Computed values

Q: What does DFT-PBE give for a 2D sheet of niobium(IV) selenide?
A: The E_vac − EF is 5.53 eV.

Task: estimate the DFT-r2SCAN result for a sheet of VTe2 (remark: doubtful).
Answer: E_vac − EF 4.61 eV

Q: What does DFT (LDA) give for a 2D sheet of GeSb2Se4 (biaxial strain ε∥ = +2.4%) (remark: doubtful)?
A: The E_vac − EF is 5.34 eV.

Q: What does WC give for a 2D sheet of titanium(III) bromide?
A: The E_vac − EF is 4.97 eV.

Task: estimate the PBEsol+D3(BJ) result for a 2D sheet of arsenic.
Answer: E_vac − EF 3.93 eV

Q: What does optB88-vdW give for a 2D sheet of MoReS4?
A: The E_vac − EF is 4.77 eV.

Task: estimate the DFT-PBEsol result for a 2D sheet of carbon (remark: doubtful).
Answer: E_vac − EF 4.31 eV

Task: estimate the DFT-PBE result for a 2D sheet of NbWS2Se2 (biaxial strain ε∥ = +1.5%) (remark: doubtful).
Answer: E_vac − EF 5.31 eV